{"compound": "PbSiGe2", "space_group": "Cm", "method": "PBE", "shortest distance between two atoms [Å]": 2.418}
{"compound": "thortveitite-type indium germanate", "method": "PBEsol", "shortest distance between two atoms [Å]": 1.733}
{"compound": "ferroelectric LiTaO3", "space_group": "R3c", "system": "(11-20) surface, 5.1 Å film", "method": "PBEsol", "remark": "doubtful", "shortest distance between two atoms [Å]": 1.797}
{"compound": "Mg4ZnO5 (magnesium zinc oxide)", "space_group": "C2/m", "method": "PBEsol", "shortest distance between two atoms [Å]": 2.095}
{"compound": "Ga5P2As3", "space_group": "Cm", "method": "PBEsol", "shortest distance between two atoms [Å]": 2.357}
{"compound": "LaAuO2 (lanthanum gold oxide)", "space_group": "R-3m", "system": "(11-20) slab, 5.8 Å thick film", "method": "PBE", "remark": "doubtful", "shortest distance between two atoms [Å]": 2.000}
{"compound": "GaAl3S6 (gallium aluminum sulfide)", "space_group": "Cm", "method": "PBEsol", "shortest distance between two atoms [Å]": 2.232}
{"compound": "yttrium niobate", "space_group": "P21", "method": "PBEsol", "shortest distance between two atoms [Å]": 1.922}
{"compound": "MgZn2O3 (magnesium zinc oxide)", "space_group": "C2", "method": "PBEsol", "shortest distance between two atoms [Å]": 1.965}
{"compound": "YCN", "space_group": "C2/m", "method": "r2SCAN", "shortest distance between two atoms [Å]": 1.251}
{"compound": "TiGeSi", "space_group": "C2/c", "method": "PBE", "shortest distance between two atoms [Å]": 2.579}
{"compound": "titanium dioxide(B)", "space_group": "C2/m", "method": "PBEsol", "shortest distance between two atoms [Å]": 1.763}
{"compound": "B2NAs", "space_group": "Cm", "method": "PBE", "shortest distance between two atoms [Å]": 1.522}
{"compound": "Au3Cd2 intermetallic", "space_group": "C2/m", "method": "PBEsol", "shortest distance between two atoms [Å]": 2.875}
{"compound": "TaWMo3 intermetallic", "space_group": "Cm", "method": "PBEsol", "shortest distance between two atoms [Å]": 2.694}
{"compound": "Cd4SSe3", "space_group": "Cm", "method": "PBEsol", "shortest distance between two atoms [Å]": 2.539}